crystal & case & functional & remark & mode frequency (harmonic) [cm⁻¹] \\
\hline
hexagonal gallium nitride & complex of an As dopant on a N site and a B dopant on a Ga site, charge +2, C1 symmetry, local vibrational mode: the 3rd highest of 8, mostly of atoms other than the defect's B & RPBE at r²SCAN's lattice & may lie within the host's longitudinal optical band & 765 \\